Q: What does PBE0-D3(BJ)//ωB97X-D3(BJ) give for the W(OH)2 + OH dissociation channel of the isolated W(OH)3 molecule (remark: not checked against measurements; a ground state's spin is unsure)?
A: The BDE at 0 K is 4.41 eV.

Q: What does r2SCAN+rVV10//rev-vdW-DF2 give for the reaction Mo(C6H6)* + O* → Mo* + cyclo[CH(O)CHCHCHCHCH]* on Mo(110) (remark: this method puts whole depositions too far uphill)?
A: The ΔE_r (each adsorbed species calculated separately) is 1.97 eV.

Task: estimate the r2SCAN meta-GGA result for an O atom (bonded to 1 Ga and 2 Zn at 1.85 to 1.91 Å) in amorphous Ga-Zn mixed oxide with a molar Ga-to-Zn ratio of 1:5 (undefected host, quenched structure no. 2) (remark: such values missed their lab check; a learned potential made the glass).
Answer: ¹⁷O quadrupole coupling C_Q (eQV_zz/h) 5.15 MHz and quadrupole asymmetry parameter η 0.77

Q: What does r2SCAN on HSE06 geometries give for the point defect Ta_i in beta-silicon nitride (charge +2, spin 3/2, about S6 symmetry, nucleus: Si with 4 N at 1.72 to 1.79 Å, 3.47 Å from the atom with the most spin, mean of 6 alike)?
A: The local spin population from Voronoi analysis is 0.008 electrons.

Task: estimate the PBE0-D3(BJ)//ωB97X-D3(BJ) result for gaseous SiClBrI (name: bromochloroiodosilyl radical).
Answer: adiabatic ionization energy 7.61 eV

Task: estimate the PBE0-D3(BJ)//ωB97X-D3(BJ) result for the gas-phase dissociative electron attachment e⁻ + SiCpF3 → SiF3 + Cp⁻ (remark: not checked against measurements).
Answer: reaction threshold energy from thermochemistry at 0 K 1.62 eV

Task: estimate the r2SCAN ΔSCF on r2SCAN+rVV10 geometries result for a Ru atom (in C7H9Ru; bonded to 5 C, and to 3 O and Hf of the surface) of the adsorbed product of the step O-H* + Ru(EtCp)2 → O-Ru(EtCp)* + EtCpH on monoclinic HfO2(-111) hydroxylated to 2.3 bridged and 2.3 terminal OH groups/nm² (adsorption density 0.76 nm⁻²) (remark: not checked against measurements; the product may have lower forms; less sure for a transition metal in a compound).
Answer: core-level Ru 3d5/2 binding-energy shift (relative to Ru bonded to 10 C in gaseous Ru(EtCp)2) 0.30 eV, initial-state part of the Ru 3d5/2 shift (relative to Ru bonded to 10 C in gaseous Ru(EtCp)2) 1.25 eV and final-state (screening) part of the Ru 3d5/2 shift (relative to Ru bonded to 10 C in gaseous Ru(EtCp)2) -0.95 eV

Q: What does optB88-vdW//r2SCAN+rVV10 give for the reaction [C2F3O2]* + Ru(tmm)(CO)3 → [C2F3O2]Ru(tmm)(CO)2* + CO (Ru(tmm)(CO)3 = tricarbonyl(trimethylenemethane)ruthenium) at a full inhibitor layer of CF3COOH (bound by CF3COOH + OH* → C2O2F3* + H2O; 3.4 per nm²), less one molecule per cell, on a-SiO2 (4.1 OH/nm²) (surface cell area 1.45 nm²) (remark: not checked against measurements; an unconfirmed saddle; one patch of a glass that a learned potential made; the slab has a lower form)?
A: The apparent barrier (transition state vs. separated reactants) is 0.90 eV and the E_a from the adsorbed state is 1.71 eV.